Calculated properties

* Pt3 S2 Se2 Te2 (C2/m, No. 12), neutral Se_Te, 27-atom supercell, elemental reference states: HSE06+D3(BJ) (remark: doubtful: it includes the strain energy of another functional's geometry) formation energy E_f 0.0 eV
* HfPdNiAl (P-6m2), neutral Ni-on-Pd antisite, 32-atom cell, from the pure elements: PBEsol formation energy E_f 0.4 eV
* Cl6 Na1 Tl2 Y1 (R-3, No. 148), neutral V_Y, 40-atom supercell, elemental reference states: PBEsol formation energy E_f 9.7 eV
* Al2 As3 B1 (I-4m2, No. 119), neutral V_B, 30-atom supercell, elemental reference states: HSE06 (remark: doubtful: it includes the strain energy of another functional's geometry) formation energy E_f 1.8 eV
* Hf4ZnInC2 (P-6m2), neutral Zn-on-Hf antisite (site 1 of 2), 32-atom cell, from the pure elements: SevenNet-l3i5 (machine-learned potential) formation energy E_f 2.8 eV
* H1 O2 Rb1 S1 (C2/m, No. 12), neutral V_O (site 2 of 3), 40-atom supercell, elemental reference states: r²SCAN+rVV10 formation energy E_f 3.0 eV
* La3 P1 Se2 (C2/m, No. 12), neutral Se_P, 36-atom supercell, elemental reference states: r2SCAN formation energy E_f -0.6 eV
* hexagonal HoH3O3, neutral V_Ho, 28-atom supercell, elemental reference states: PBEsol formation energy E_f 11.5 eV
* Ge1 Hf2 Si7 Ti2 (C2, No. 5), neutral V_Si (next to 1 Ge, 3 Hf, 4 Si and 2 Ti), 24-atom supercell, elemental reference states: r2SCAN formation energy E_f 2.3 eV
* Ge2 N8 Si3 Sn1 (Imm2, No. 44), neutral V_N (next to 2 Ge and 2 Si), 28-atom supercell, elemental reference states: HSE06 (remark: doubtful: it includes the strain energy of another functional's geometry) formation energy E_f 4.3 eV
* Fe2 Ni3 Pd1 Pt2 (P4mm, No. 99), neutral Ni_Pt, 32-atom supercell, elemental reference states: PET-OMat-S (machine-learned potential) formation energy E_f 0.2 eV
* I12 Ni1 Sc7 (R-3, No. 148), neutral V_Sc (10-fold site), 40-atom supercell, elemental reference states: SevenNet-l3i5 (machine-learned potential) formation energy E_f 1.5 eV
* Al1 In1 N3 Sc1 (C2/c, No. 15), neutral V_N (site 1 of 2), 36-atom supercell, elemental reference states: LDA (remark: doubtful: it includes the strain energy of another functional's geometry) formation energy E_f 3.8 eV
* Sr2GeO4 (I4/mmm), neutral Sr interstitial, 35-atom cell, from the pure elements: PBEsol formation energy E_f 4.9 eV
* Hg3 S4 Zn1 (P-43m, No. 215), neutral V_Hg, 32-atom supercell, elemental reference states: r2SCAN formation energy E_f 2.7 eV
* Sn2Ge4SeTe5 (Pm), neutral Te vacancy (site 3 of 5), 24-atom cell, from the pure elements: PBEsol (remark: doubtful) formation energy E_f 1.3 eV
* Be12 Fe1 (I4/mmm, No. 139), neutral V_Fe, in the beryllium-rich limit, using a cell of 52 atoms: WC (remark: doubtful: it includes the strain energy of another functional's geometry) formation energy E_f 2.4 eV
* Cu2 S4 Sn1 Zn1 (I-4, No. 82), neutral V_Sn, 32-atom supercell, elemental reference states: PBEsol formation energy E_f 3.3 eV
* Ag1 Au2 Mg2 Sc2 Zn1 (P-4m2, No. 115), neutral Au_Zn, 32-atom supercell, elemental reference states: rMS-RPBEl (remark: doubtful: it includes the strain energy of another functional's geometry) formation energy E_f -0.9 eV
* ZnAl (P4/nmm), neutral Zn vacancy, 32-atom cell, Zn-rich: PBEsol formation energy E_f 0.6 eV
* N8 Sc7 Y1 (Fm-3m, No. 225), neutral V_Sc (site 2 of 2), 32-atom supercell, elemental reference states: PBEsol formation energy E_f 10.1 eV
* Co3 Cr1 Mg2 S8 (R-3m, No. 166), neutral S_Mg, 28-atom supercell, elemental reference states: PET-OMat-S (machine-learned potential) (remark: not the ground state) formation energy E_f 3.5 eV
* Au1 Y2 Zn7 (P-4m2, No. 115), neutral V_Y, 30-atom supercell, elemental reference states: PET-MAD-S 1.6 (machine-learned potential) (remark: doubtful: it relaxed to a cell whose proportions differ from the given one's by over 8%) formation energy E_f 3.8 eV
* Al1 C1 La1 Y2 (P4/mmm, No. 123), neutral V_La, 40-atom supercell, elemental reference states: r2SCAN formation energy E_f 3.6 eV
* In1 N6 Sc4 Y1 (P3m1, No. 156), neutral In_Sc (site 1 of 4), 36-atom supercell, elemental reference states: PBEsol formation energy E_f 4.6 eV
* Bi2 Cd1 Ra2 (Ibam, No. 72), neutral V_Bi, 30-atom supercell, elemental reference states: r²SCAN+SOC (remark: doubtful: it includes the strain energy of another functional's geometry) formation energy E_f 2.3 eV
* Ga3BAs4 (P3m1), neutral H interstitial, 32-atom cell, from the pure elements: optB88-vdW (remark: doubtful: it includes the strain energy of another functional's geometry) formation energy E_f 0.3 eV
* In2Al4P5Sb (Cm), neutral P-on-Al antisite (site 4 of 4), 36-atom cell, from the pure elements: r2SCAN formation energy E_f 3.2 eV
* Ag15 In1 Sn4 (P4/mmm, No. 123), neutral In_i, 40-atom supercell, elemental reference states: r²SCAN+SOC (remark: doubtful: it includes the strain energy of another functional's geometry) formation energy E_f 2.1 eV
* In1 N3 Sc2 (Pmmm, No. 47), neutral V_N (site 4 of 4), 48-atom supercell, elemental reference states: LDA (remark: doubtful: it includes the strain energy of another functional's geometry) formation energy E_f 4.4 eV
* Ga2 In6 Sr1 (P4/mmm, No. 123), neutral H_i, 36-atom supercell, elemental reference states: PBEsol formation energy E_f 0.6 eV
* Cr1 Rb1 Se2 (R3m, No. 160), neutral V_Se (site 2 of 2), 28-atom supercell, elemental reference states: PBEsol formation energy E_f 3.1 eV